{"compound": "second transition state in the aqueous cleavage of the Si-O bond of Si(C(CH3)3)(OH)2-OSiH3 (a cluster model of a low-k film or a silane's monolayer) by HF with H3O⁺", "system": "3 further explicit waters, etchant at 1 mol/L, its parts already together, associative path; at this point: H transfer", "method": "ωB97M-V/SMD//B3LYP-D4", "Si(central)–O(leaving) Wiberg index": 0.47, "charge of the central Si in Knizia's intrinsic atomic orbital scheme [e]": 1.81, "leaving O atom charge (IAO) [e]": -0.93}
{"compound": "parallel bilayer of CdI2-type CaCl2 with its upper layer shifted 1/6 of the cell's long diagonal from AbC CaB stacking", "system": "ABC notation read from the bottom, anion planes capitalized, AbC AbC reached at 1/3", "method": "r2SCAN+rVV10", "remark": "not checked against measurements", "relative energy with respect to AbC AbC stacking [meV per unit cell]": 38.74, "interlayer gap Δz between the interfacial atomic planes [Å]": 3.434}
{"compound": "amorphous gallium-zinc oxide (1:1 Ga:Zn)", "system": "Zn atom (bonded to 4 O at 1.93 to 2.02 Å), pristine, quenched model 7", "method": "HSE06 on r2SCAN geometries", "remark": "such values missed their lab check; a learned potential made the glass", "⁶⁷Zn NMR quadrupolar coupling parameter C_Q [MHz]": -19.2}
{"compound": "OH⁻ attack on a Zr(OH)3-OZr(OH)3 cluster representing ZrO2 with Zr–O bond rupture in aqueous medium", "system": "1 M etchant, no further explicit water, hydrolysis", "method": "ωB97M-V/SMD//B3LYP-D4", "remark": "this method missed its lab check; the metal has fewer neighbors than in many solids, so may react far more easily than its film; the metal may hold too few waters; with so few waters the barrier may be far off; ωB97M-V's barriers on metals are below measured ones; forms with a further bridge, which can be much lower, were left out", "maximum Gibbs energy rise from the reactants or any minimum to a later transition state at 25 °C [kJ mol⁻¹]": 82.6, "base-10 logarithm of the per-bond Eyring rate in s⁻¹ at 25 °C and an etchant concentration of 1 mol L⁻¹": -1.7}